HSE predicts that Ba2 Na2 O2 S4 U1 (space group P-1) (+1.2% [001] uniaxial strain) has a theoretical lowest direct bandgap of 2.763 eV and a hole effective mass (harmonic mean over directions) of 1.744 m_0.

Measurements on Cr1 Li1 S2 (P-3m1) at ambient pressure find an ordered moment of 2.26 μB (for Cr, powder neutron diffraction). mBJ predicts that Cr1 Li1 S2 (space group C2/m) (pressurized to 1.5 GPa) has a maximum site-projected spin moment of 2.693 μB.

GGA-PBEsol predicts that Ge2 Pb5 Si3 (space group Cm) has a density of electronic states g(E) within roughly 0.2 eV on either side of the Fermi level of 0.288 states/eV per atom.

LC-ωPBE predicts that Ba1 Co1 H6 Na1 (space group F-43m) (shear strain of +2.25% between the [110] and [001] directions) has a theoretical lowest direct bandgap of 9.701 eV, a strain energy per atom of 0.281 meV per atom and a shear stress τ of 0.325 GPa.

r²SCAN gives Mg1 N4 Zr3 (space group I4/mmm) a mean atomic volume of 11.7 Å³/atom.

rev-vdW-DF2 gives Al6 S1 Se5 (space group P3m1) (pressurized to 0.5 GPa) a hole effective mass (harmonic mean over directions) of 0.403 m_0.

r²SCAN gives Hf2 O8 Ti1 V1 (space group C222) a longest V bond length in the first coordination shell of 1.957 Å.

r²SCAN predicts that Hf4Ru5Li (space group P4/mmm) has a modulus of rigidity (Hill average) of 74.23 GPa, a polycrystalline Young's modulus (Hill) of 195.2 GPa, a C11 of 345.2 GPa, a C12 of 106.6 GPa, a C13 of 95.68 GPa and a C33 of 302.4 GPa.

r²SCAN predicts that Ge1 Ru2 (space group P-62m) has a C33 of 352.9 GPa, a C44 of 121.6 GPa, a Poisson's ratio (Voigt–Reuss–Hill average) of 0.341, a longitudinal wave speed cL in a polycrystal of 5.781 km/s, an aggregate shear-wave velocity VS of 2.838 km/s and an elastic-constant Debye temperature TD of 391.3 K.

PET-OMAD-S (machine-learned potential) predicts that Ge4 S2 Se1 Sn4 Te5 (space group P2/m) (+3% equibiaxial strain in (001), other strain components zero) has a strain energy per atom of 14.68 meV per atom and a mean biaxial stress (tension positive) of 2.873 GPa.

GGA-PBEsol predicts that Ag1 N2 Nb1 (space group R-3m) has a hole effective mass (harmonic mean over directions) of 0.276 m_0.

Measurements on Cl3 Sc1 (D0_5 type, R-3) find a density of 2.39 g/cm³. HSE06+D3 gives Cl3 Sc1 (space group Pmmn) a mass density of 2.322 g/cm³, a nearest-neighbor distance averaged over all atoms of 2.503 Å, a cell parameter a of 3.335 Å, a lattice parameter b of 7.000 Å, a c lattice constant of 9.271 Å and an average nearest-neighbor distance at the 6-coordinate Sc site of 2.505 Å.